Computed values

| compound | space group | system | method | remark | result |
|---|---|---|---|---|---|
| Ta3Nb3As2P4 | Imm2 | neutral P vacancy (site 1 of 4), 48-atom cell | DFT-PBEsol | - | electronic DOS in a window of about ±0.4 eV centered on the Fermi energy 0.291 states/eV per atom |
| B2 PdCu | Pm-3m | Lu substituting for Pd, 1 in 16 | DFT-r2SCAN | - | electronic DOS in a window of about ±0.4 eV centered on the Fermi energy 0.412 states/eV per atom |
| V3Ru5 | Pbam, No. 55 | point defect Hf_V (8-fold site), sublattice concentration 1/12 | HISS | - | electronic DOS in a window of about ±0.4 eV centered on the Fermi energy 0.296 states/eV per atom |
| TiAgZnIn | P4mm, No. 99 | point defect Sn_In, sublattice concentration 1/8 | WC | - | electronic DOS in a window of about ±0.4 eV centered on the Fermi energy 0.577 states/eV per atom |
| Ti7WC6N2 | Pm, No. 6 | point defect Pb_Ti (site 1 of 7), sublattice concentration 1/14 | DFT-HSE06 | - | electronic DOS in a window of about ±0.4 eV centered on the Fermi energy 0.225 states/eV per atom |
| Ag2Sn2SiGeSe8 | C2 | - | TM | - | electronic DOS in a window of about ±0.4 eV centered on the Fermi energy 0.358 states/eV per atom |
| Ga7AlN6As2 | P3m1, No. 156 | point defect Si_Ga (site 4 of 7), sublattice concentration 1/21 | HISS | - | electronic DOS in a window of about ±0.4 eV centered on the Fermi energy 0.086 states/eV per atom |
| Sc3In5 | Cmmm, No. 65 | point defect Ga_In (site 3 of 3), sublattice concentration 1/20 | DFT (LDA) | - | electronic DOS in a window of about ±0.4 eV centered on the Fermi energy 0.651 states/eV per atom |
| Ta2Ru3Co3 | P4mm | - | DFT-r2SCAN | - | electronic DOS in a window of about ±0.4 eV centered on the Fermi energy 1.028 states/eV per atom |
| Sr2ZrAlO6 | Fm-3m | - | rev-vdW-DF2 | - | electronic DOS in a window of about ±0.4 eV centered on the Fermi energy 0.471 states/eV per atom |
| Ta2Ru | P-3m1, No. 164 | point defect Ti_Ta (next to 5 Ru and 3 Ta), sublattice concentration 1/24 | HISS | - | electronic DOS in a window of about ±0.4 eV centered on the Fermi energy 0.279 states/eV per atom |
| Cr3GaC2 | P63/mmc, No. 194 | - | DFT-r2SCAN | - | electronic DOS in a window of about ±0.4 eV centered on the Fermi energy 0.443 states/eV per atom; near-E_F spin polarization 43.26 %; largest single-site spin moment (m_max) 1.884 Bohr magnetons |
| CaAg2Cu9 | C2/m | neutral Ag-on-Cu antisite (site 1 of 3), 36-atom cell | DFT-HSE06 | - | electronic DOS in a window of about ±0.4 eV centered on the Fermi energy 0.258 states/eV per atom |
| ZrTe2 | P63mc, No. 186 | - | HSE06+D3(BJ) | - | electronic DOS in a window of about ±0.4 eV centered on the Fermi energy 0.204 states/eV per atom |
| Cu2InO4 | I41/a | - | DFT-PBEsol | - | electronic DOS in a window of about ±0.4 eV centered on the Fermi energy 0.460 states/eV per atom; near-E_F spin polarization 10.40 %; largest single-site spin moment (m_max) 0.099 Bohr magnetons |
| Zr4S2Se5Te | P3m1 | O substituting for S (site 1 of 2), 1 in 6 | DFT-PBEsol | doubtful | electronic DOS in a window of about ±0.4 eV centered on the Fermi energy 0.195 states/eV per atom |